Computed values

optB88-vdW//rev-vdW-DF2 gives the reaction Ir(cod)(Cp)* → Ir(Cp)* + cod* on Ir(211) precovered with 5.5 H per nm² (1.82 nm² cell, cod: 1,5-cyclooctadiene) (remark: the same calculation in rev-vdW-DF2 missed its lab check on clean surfaces' barriers; the barrier may be far too high, as the path may not begin at the reactant's lowest pose; DFT didn't follow the whole path) an E_TS relative to the gas-phase reactant of -0.95 eV. r2SCAN+rVV10//rev-vdW-DF2 gives the decomposition of surface-bound SiH(CH3)3 to surface-bound Si(CH3)3 and H on Mo(110) with 10.7 coadsorbed O atoms per nm² (1.12 nm² cell) (remark: the same calculation in rev-vdW-DF2 missed its lab check on clean surfaces' barriers; the layer has a lower arrangement that the search missed; the barrier may be too high, as the path starts above the reactants' lowest state; the saddle has no imaginary mode on a rigid slab; any barrier to entering the layer is left out) an E_TS relative to the gas-phase reactant of -0.38 eV. rev-vdW-DF2 predicts that the dissociation of adsorbed RuOF4 into adsorbed RuOF3 and F on NH-precovered Ru(0001) (7.9 NH per nm²) (1.02 nm² cell) (remark: this method missed its lab check on clean surfaces' barriers; the barrier may be too high, as the path starts above the reactants' lowest state; the layer rearranges into a higher form than its reference, and a lower one may exist) has an E_TS relative to the gas-phase reactant of -3.49 eV and an E_TS(covered) − E_TS(clean), both relative to the gas phase of 0.87 eV. RPBE//rev-vdW-DF2 predicts that the reaction Rh(C2H4)2(Cp)* → Rh(cyclo[CCHCHCHCH])(C2H4)2* + H* on Rh(211) precovered with 7.9 O per nm² (1.78 nm² cell) (remark: the barrier may be too high, as the path starts above the reactants' lowest state) has an E_TS relative to the gas-phase reactant of 3.36 eV.